optB88-vdW//rev-vdW-DF2 predicts that the dissociation step *Mo(CH₂CHCH₂)(CO) → *Mo(CO) + *CH₂CHCH₂ on the (110) facet of Mo (remark: the same calculation in rev-vdW-DF2 missed its lab check) has an activation barrier from the adsorbed reactant of 0.61 eV.
optB88-vdW//rev-vdW-DF2 predicts that BOC(CH₃)(CHC(CH₃)(O))_ad → acac_ad + B_ad on ruthenium (10-15) (acac: acetylacetonate) (remark: the same calculation in rev-vdW-DF2 missed its lab check) has an activation barrier from the adsorbed reactant of 0.88 eV.